First-principles data

Calculations on the aqueous conversion of [Co(HO2)3(H2O)3]⁻ (octahedral, quartet, ligand bound by 3 O, protonated at O ×3) to [Co(HO2)3(H2O)]⁻ (tetrahedral, quartet, ligand bound by 3 O, protonated at O ×3) (balanced by liquid water; ligand, in any protonation state: peroxide) with ωB97M-V/SMD//B3LYP-D4 with no outer waters (remark: not checked against measurements) yield a standard Gibbs energy change at 25 °C of -8.4 kJ mol⁻¹.

Calculations on one HCl molecule in borophosphosilicate glass (BPSG) with 3 B and 2 P atoms per 14 Si atoms (Si28B6P4O75 cell) (bottleneck of one cell, ring = 7 Si + 2 B + 9 O, d(bottleneck center–nearest atom) = 2.1 Å in the unperturbed host, guest–host d_min = 1.95 Å for H···O) with transition-state theory on r2SCAN+rVV10 (remark: not checked against measurements; the glass is a bond-switching model; may hold only below about 10^4 Pa; for the intact gas, which may also react with the glass; the top is approximate, as no saddle converged; uncertain by an order of magnitude or more; a real film may be far more permeable) yield a base-10 logarithm of the gas permeability of that cell in mol/(m·s·Pa) at 25 °C in the dilute limit of -24.8.

With optB88-vdW//rev-vdW-DF2, we obtain for HCN on CH-precovered Ru(0001) (9.8 CH/nm²) (1.02 nm² surface supercell) (remark: the same calculation in rev-vdW-DF2 missed its lab check on clean surfaces) a ΔE_ads (negative for stable adsorption) of -1.28 eV and a weakening of adsorption relative to the clean surface (positive if weaker) of 0.58 eV.

With r2SCAN+rVV10, we obtain for one N2 molecule in non-crystalline Al2SiO5 (saddle point at the diffusion bottleneck in one simulation cell, ring of 3 Al + 3 Si + 6 O, center 1.95 Å from the nearest unperturbed host atom, closest contact d(N–O) = 2.25 Å) (remark: a learned potential made the glass; bonds of the glass change; the top is approximate, as no saddle converged) a net AIM charge on the molecule of -0.15 e, a bond distance within the molecule of 1.116 Å, a maximum displacement magnitude among the glass matrix atoms of 0.64 Å and a glass strain energy of 1.33 eV.

Calculations on a Ga atom (neighbours O at 1.87, 1.88, 1.91 and 2.05 Å; nearest metal Ga at 2.75 Å; 1.94 Å from the defect) at an O vacancy holding one H (charge 0; as H on metal; the missing O was bonded to 3 Ga; nearest metals Ga at 1.8 Å, Ga at 1.9 Å, Ga at 2.1 Å, Ga at 3.1 Å and Ga at 3.3 Å) in amorphous Ga2O3 (a-Ga2O3) with HSE06 on r2SCAN geometries (remark: not checked against measurements; a learned potential made the glass; this method's Ga and In couplings were 30 to 70% too small in two measured radicals; the isotropic part lacks core polarization; this form is never the stable one in HSE06) yield a ⁶⁹Ga Fermi-contact hyperfine constant of 880 MHz, a principal ⁶⁹Ga hyperfine coupling constant of smallest magnitude of 846 MHz, a ⁶⁹Ga hyperfine tensor eigenvalue of second-largest magnitude of 849 MHz and a gallium-69 principal hyperfine parameter A of largest magnitude of 946 MHz.

With a collision-limit estimate on r2SCAN-D4//PBE0-D3(BJ), we obtain for the gas-phase reaction TiCl3(NEtMe) → TiCl3 + NEtMe (remark: not checked against measurements) a log10(k∞,max/s⁻¹) at 200 °C of -14.6, a log10(k∞,max/s⁻¹) at 300 °C of -8.7 and a log10(k∞,max/s⁻¹) at 400 °C of -4.6.

With LC-ωPBE-D3(BJ)/SMD//B3LYP-D4, we obtain for the reaction of [SiH2(OH)(BH3)]⁻ with H2O2 in water to give [SiH2(OH)(OBH3)]⁻ and H2O (1 M undissociated species in pure water, implicit solvent only) (remark: checked against only a few measurements) a reaction Gibbs energy Δ_rG at 25 °C of -468.9 kJ mol⁻¹.

With harmonic transition-state theory on optB88-vdW//rev-vdW-DF2, we obtain for SiF2I* → SiFI* + F* on Co/Si-terminated CoSi(100) (remark: the same calculation in rev-vdW-DF2 missed its lab check on barriers; no saddle was found on the path) a log10 of the forward rate constant in s⁻¹ at 200 °C of 6.8, a log10 of the forward rate constant in s⁻¹ at 300 °C of 7.9, a log10 of the forward rate constant in s⁻¹ at 400 °C of 8.8 and a base-10 logarithm of the per-site reverse rate constant in s⁻¹ at 300 °C and unit coverages of 13.1.

Calculations on aluminum (110) surface, bare before adsorption, with 4.4 × 10¹⁴ S atoms/cm² adsorbed (surface unit cell of 0.90 nm²) with r2SCAN+rVV10 (remark: a rebuilt layer, which a real surface needn't reach) yield a mean net atomic charge (Bader) before modification, surface Al that gains 1 added S neighbors of 0.00 e, a mean Bader charge of surface Al bonded to 1 added S, after modification of 0.42 e, a ⟨d(Al–Al)⟩ of the intact back bonds before modification for surface Al bonded to 1 of the added S atoms of 2.807 Å and a mean bond distance from surface Al carrying 1 added S to its back-bonded Al neighbours, intact bonds, after modification of 2.856 Å.

With ωB97X-D3(BJ), we obtain for gaseous Co(acac)2 (acac: acetylacetonate) a μ of 0.01 D.

Calculations on a MoS2 monolayer on a polar CuBiP2S6 monolayer (2×2-on-1×1 heterostructure, misfit strain in the polar layer, its Cu side in contact, its dipole directed toward MoS2) with rev-vdW-DF2 (remark: not checked against measurements) yield an E_v of MoS2 (vacuum level below the polar layer set to zero) of -6.257 eV, a conduction band offset of MoS2 relative to the polar layer of -0.266 eV and a conduction-band minimum (CBM) energy of MoS2, with the vacuum level below the polar layer set to zero of -4.595 eV.

Calculations on the etch step (*CH2)(*O)2SiF + HF(g) + HF(g) → (*CH2)(*O)SiF2 + *OH + HF(g) (HF breaking the Si-O back bond, with a second HF as the proton's relay; CH2 in place of one of the site's O neighbours) on α-cristobalite SiO2(101) slab terminated by 4.9 single Si–OH groups per nm² of surface (1.63 nm² supercell) with transition-state theory on HSE06-D3(BJ)//r2SCAN+rVV10 (remark: r2SCAN+rVV10 missed its lab check on barriers; a higher saddle may lie on the way) yield a log10 k (k in s⁻¹, reaction from the adsorbed state, 25 °C) of -18.1, a log10 k (k in s⁻¹, reaction from the adsorbed state, 250 °C) of -5.3 and a log10 k (k in s⁻¹, reaction from the adsorbed state, 600 °C) of 1.5.

With r2SCAN with HSE06 band edges, we obtain for Er on Si's site in β-Si3N4 [P63/m] (remark: a further charge may be stable; this method missed its lab check) a max. stable charge state q of 0.00 e and a lowest thermodynamically stable charge state of -1 e.

With RPBE on r2SCAN geometries, we obtain for Ta on Ru's site in RuAl [Pm-3m] (rich limits set by the pure elements or spontaneous vacancies, ignoring other compounds) (remark: not checked against measurements) a solution energy of Ta under Ru-rich conditions, relative to bulk Ta of 0.59 eV and a solution energy of Ta under Al-rich conditions, relative to bulk Ta of -0.68 eV.

Calculations on cyclo-C(CCH3)CCHCHCH/NiAl(110) (Al/Ni termination) with rev-vdW-DF2 yield a shortest interfacial C–Al bond, adsorbate C to surface Al of 1.95 Å, a shortest interfacial C–Ni bond, adsorbate C to surface Ni of 2.09 Å and a longest carbon-carbon bond length in the adsorbate of 1.52 Å.

Calculations on MoO(OH)(a) → MoO(a) + OH(a) on the molybdenum (321) surface with harmonic transition-state theory on rev-vdW-DF2 (remark: this method missed its lab check on barriers) yield a log10 of the forward rate constant in s⁻¹ at 200 °C of 6.9, a log10 of the forward rate constant in s⁻¹ at 300 °C of 7.9, a log10 of the forward rate constant in s⁻¹ at 400 °C of 8.7 and a base-10 logarithm of the per-site reverse rate constant in s⁻¹ at 300 °C and unit coverages of 3.6.